## spinel Y₂MgS₄ [#227]
r2SCAN results
density: 3.17 g/cm³
energy above competing phases: 11 meV/atom
cohesive energy: 5.30 eV/atom
measured: Y2MgS4 (α, Yb3S4 type, Pnma): density 3.64 g/cm³ (low-temperature modification, X-ray)

## Fe₄Zn₅ intermetallic [#139]
r2SCAN results
density: 7.92 g/cm³
energy above competing phases: 13 meV/atom
cohesive energy: 2.90 eV/atom
states at Fermi level: 0.40 per eV per atom

## titanium vanadium oxide (TiV₂O₄) [#12]
r2SCAN+U results
density: 4.78 g/cm³
energy above competing phases: 65 meV/atom
states at Fermi level: 0.23 per eV per atom

## strontium nitride (Sr₃N₂) [#167]
r2SCAN results
density: 4.29 g/cm³
cohesive energy: 3.64 eV/atom

## RaBi2Mo4O16 [C2/c]
r2SCAN+rVV10 results
density: 6.42 g/cm³
energy above competing phases: -14 meV/atom
cohesive energy: 5.49 eV/atom

## lanthanum nickel antimonide (LaNiSb) [#216]
r2SCAN results
density: 7.37 g/cm³
energy above competing phases: 88 meV/atom
cohesive energy: 4.64 eV/atom

## Li8Sb2Te [I4/mmm]
r2SCAN results
density: 3.37 g/cm³
energy above competing phases: 21 meV/atom
cohesive energy: 2.66 eV/atom

## zirconium zinc carbide (Zr₂ZnC) [#194]
r2SCAN results
density: 6.31 g/cm³
energy above competing phases: 117 meV/atom
cohesive energy: 5.69 eV/atom
states at Fermi level: 0.70 per eV per atom

## B6O [R-3m]
r2SCAN results
density: 2.62 g/cm³
energy above competing phases: -41 meV/atom
cohesive energy: 6.47 eV/atom
measured: density 2.601 g/cm³

## Co2MnGe [Fm-3m]
r2SCAN results
density: 8.87 g/cm³
energy above competing phases: -44 meV/atom
cohesive energy: 4.41 eV/atom
states at Fermi level: 0.31 per eV per atom

## yttrium nickel germanide (YNi₂Ge₂) [#139]
r2SCAN results
density: 7.34 g/cm³
energy above competing phases: -44 meV/atom
cohesive energy: 4.95 eV/atom
states at Fermi level: 0.61 per eV per atom

## K-phase YSiO₂N [#15]
r2SCAN results
density: 4.17 g/cm³
energy above competing phases: -1 meV/atom
cohesive energy: 6.73 eV/atom